First-principles data

PBE0-D3(BJ)//ωB97X-D3(BJ) predicts that an intermediate of the gas-phase ligand exchange Sc(MeCp)3 + Al(CH3)3 → Sc(MeCp)2(CH3) + Al(MeCp)(CH3)2 (singlet, with both the reactant and the product bonds) (remark: not checked against measurements) has a ΔH(298 K) relative to separated reactants of -51.7 kJ/mol.
r²SCAN-D4//ωB97X-D3(BJ) gives an intermediate in the gas-phase ligand-exchange reaction Ga(C2H5)2(CH3) + Al(CH3)3 → Ga(C2H5)(CH3)2 + Al(C2H5)(CH3)2 (singlet, with both the reactant and the product bonds) (remark: not checked against measurements) a ΔH(298 K) relative to separated reactants of -69.3 kJ/mol.
PW6B95-D3(BJ)//ωB97X-D3(BJ) predicts that an intermediate of the gas-phase ligand exchange MoOF4 + BCl3 → MoOClF3 + BCl2F (singlet, with both the old and the new bonds) (remark: not checked against measurements) has a ΔH(298 K) relative to separated reactants of 3.6 kJ/mol.
ωB97M-V//ωB97X-D3(BJ) gives the prereaction complex for gas-phase formation of Ti(CH3O)4 and HF from Ti(CH3O)3F and CH3OH by protonolysis (multiplicity: singlet) (remark: not checked against measurements) a ΔH(298 K) relative to separated reactants of -40.7 kJ/mol.